When an asymmetric Σ3 (55-7)/(-1-13) [1-10] tilt boundary in diamond-cubic silicon is calculated with r2SCAN (remark: not checked against measurements; a lower structure may exist; may not be converged; the boundary was relaxed in a higher electronic state), the work of separation is 2.53 J/m².

When the D022 Al3Nb(112) / 7.3 O atoms per nm² / D022 Al3Nb(112) junction (listed from the bottom up, close-packed rows parallel, the two leads aligned) is calculated with r2SCAN (remark: this method missed its lab check; an idealized interface; it has moments that may be an artifact), the work of separation (at the weakest cut) is 1.84 J/m².